Calculated properties

Formula	Space group	System	Functional	Onset temperature of the first change in average crystal symmetry in MD heating runs using a DFT-corrected machine-learning potential [K]
MnPd3O8	P2/m	temperature: 1200	PET-OMat corrected by r2SCAN, by heating in classical dynamics	938